First-principles data

At the TM level, Cr₂GaC MAX phase (under uniaxial strain of +3% in the [0001] direction, other dimensions fixed) shows a density of states within about 0.2 eV of the Fermi level of 0.811 states/eV per atom, an energy relative to the unstrained cell of 10.76 meV/atom and a uniaxial stress, positive in tension of 9.851 GPa.

According to AM05, Au2AgSn4 (R-3m) has a density of states within about 0.2 eV of the Fermi level of 0.411 states/eV per atom.